DFT results

a-InGaZnO4, Ga atom (bonded to 4 O; 2.81 Å from the defect) at an O vacancy holding one H (charge -1; as H on metal; the missing O was bonded to 2 In, 1 Ga and 1 Zn; nearest metals In at 1.6 Å, In at 2.0 Å, Zn at 2.2 Å, Ga at 3.3 Å and Ga at 3.4 Å) by DFT (r2SCAN) (remark: not checked against measurements; a learned potential made the glass; metals trap two of the electrons, and in HSE06 such forms are almost never as stable as charge +1; without the cell's charged background, about 0.2 eV higher per unit of positive charge; with the core hole its sign may differ) -> initial-state Ga 1s core-level shift (CLS) from the mean Ga binding energy in the defect-free film 0.16 eV, Ga 1s binding energy shift in the initial-state approximation, relative to the same atom without the defect 0.09 eV
amorphous Ga2O3, Ga atom (bonded to 4 O; to 5 O without the defect; 2.65 Å from the defect) at interstitial H (charge +1; as a hydroxyl; nearest metals Ga at 2.4 Å, Ga at 2.6 Å, Ga at 2.6 Å, Ga at 3.1 Å and Ga at 3.4 Å) by DFT (r2SCAN) (remark: not checked against measurements; a learned potential made the glass; includes a lasting rearrangement of the glass; without the cell's charged background, about 0.2 eV higher per unit of positive charge; with the core hole its sign may differ) -> initial-state Ga 1s core-level shift (CLS) from the mean Ga binding energy in the defect-free film 0.43 eV, Ga 1s binding energy shift in the initial-state approximation, relative to the same atom without the defect 0.25 eV
amorphous 1:3:2 indium-gallium-zinc oxide, Ga atom (neighbours O at 1.87, 1.88 and 1.89 Å; H at 1.56 Å; nearest metal Ga at 2.97 Å; 1.56 Å from the defect) at an O vacancy holding one H (charge +1; as H on metal; the missing O was bonded to 1 In, 1 Ga and 2 Zn; nearest metals Ga at 1.7 Å, Zn at 2.1 Å, Zn at 2.3 Å, In at 2.8 Å and Ga at 3.5 Å) by DFT (r2SCAN) (remark: not checked against measurements; a learned potential made the glass; without the cell's charged background, about 0.2 eV higher per unit of positive charge; with the core hole its sign may differ) -> initial-state Ga 1s core-level shift (CLS) from the mean Ga binding energy in the defect-free film 0.91 eV, Ga 1s binding energy shift in the initial-state approximation, relative to the same atom without the defect 0.32 eV